Calculated properties

Calculations on V₂BeO₆ (C2) with r2SCAN yield a magnetization M of 0.0 μ_B/atom.
Calculations on MoCrI₂Cl₄ (Fdd2) with r2SCAN+U+rVV10 yield a magnetization M of 0.8 μ_B/atom.
With r2SCAN+rVV10, we obtain for Ag₂TlAsS₄ (I222) a magnetization M of 0.0 μ_B/atom.
With r2SCAN, we obtain for Na2WF6 (I4/mmm) (remark: the magnetic order is undecided) a magnetization M of 0.0 μ_B/atom.
With r2SCAN+rVV10, we obtain for Ag₂BaO₄ (Cmmm) a magnetization M of 0.0 μ_B/atom.
Calculations on Tilden's reagent (Pnma) with r2SCAN+D4 yield a magnetization M of 0.0 μ_B/atom.
Calculations on FeNiMgO₄ (Imma) with r2SCAN+U yield a magnetization M of 0.3 μ_B/atom.
With r2SCAN, we obtain for KLaSn (Pnma) a magnetization M of 0.0 μ_B/atom.